Calculated properties

WC gives Al1 Au1 (P6̄m2, No. 187) ((1,1) superlattice) an atomic volume of 17.0 Å³/atom.
r2SCAN predicts that Au1 K1 (Cmcm, No. 63) has an atomic volume of 32.3 Å³/atom.